Computed values

With a mean-field microkinetic model on rev-vdW-DF2 (worse than guessing on published processes), we obtain for thermal ALD of Rh on Rh(211) from Rh(hfac)(CO)2, then O2, then H2 (doses: 10 Pa for 2 s then 100 Pa for 10 s then 100 Pa for 10 s, with 5 s purges, hfac: hexafluoroacetylacetonate) (remark: this model missed its lab check; every site acts as a step edge in the model; the precursor already loosens a ligand as it lands; the model has no sink for the precursor's carbon, so any that stays limits growth; saturation is unsure, as dense layers rebuild the surface; no growth of Rh; that may be false, as this functional puts deposition too far uphill) a net Rh gain per ALD cycle at a substrate temperature of 100 °C of 0.0062 atoms/nm².